{"compound": "Pt4Rh7Ru", "space_group": "P-3m1", "method": "HSE", "bulk modulus [GPa]": 289}
{"compound": "Ag2La4O", "space_group": "I4/mmm", "method": "HSE", "density of states within about 0.2 eV of the Fermi level [states/eV per atom]": 0.697}
{"compound": "ZnCo3", "space_group": "P4/mmm", "system": "(110) slab, 7.1 Å thick layer", "method": "SOGGA", "density of states within about 0.2 eV of the Fermi level [states/eV per atom]": 1.210, "spin polarisation near the Fermi level [%]": -67.82, "largest spin moment on one atom [μB]": 1.773}
{"compound": "spinel HgRb2C4N4", "system": "P atom occupying a C lattice site, substitution level 1/16", "method": "GGA-PBEsol", "net spin moment of the cell [μB]": 1, "largest spin moment on one atom [μB]": 0.251}
{"compound": "Pt6MnTi5", "space_group": "Immm", "method": "BEEF-vdW", "net moment [μB per atom]": 0.2}
{"compound": "RhPd4Cu5", "space_group": "P4/mmm", "system": "neutral Cu vacancy (site 2 of 3), 40-atom cell, from the pure elements", "method": "r²SCAN", "defect formation energy [eV]": 1.2}
{"compound": "BeAg2SnTe4", "space_group": "I-42m", "system": "(100) surface, 12.1 Å film", "method": "HSE", "remark": "doubtful: it includes the strain energy of another functional's geometry", "surface energy [J/m²]": 0.4}
{"compound": "ordered Hf0.5Zr0.5Sb0.5As0.5", "space_group": "P-3m1", "method": "r²SCAN", "density of states within about 0.4 eV of the Fermi level [states/eV per atom]": 0.297}
{"compound": "Al3Rh2Nb", "space_group": "P4/mmm", "system": "(110) slab, 10.4 Å thick layer", "method": "r2SCAN+SOC", "density of states within about 0.2 eV of the Fermi level [states/eV per atom]": 0.559}
{"compound": "HfTe3", "space_group": "P21/m", "system": "S atom occupying a Te lattice site (site 1 of 3), substitution level 1/24", "method": "r2SCAN+D3(BJ)", "substitution energy [eV]": -0.8}
{"compound": "AgCr3O8", "space_group": "P-1", "method": "mBEEF", "theoretical widest gap near the Fermi level [eV]": 1.183, "theoretical gap between filled and empty levels [eV]": 1.183}
{"compound": "V2Ta", "space_group": "P63/mmc", "system": "(10-10) slab, 8.7 Å thick layer", "method": "GGA-PBEsol", "work function [eV]": 4.3}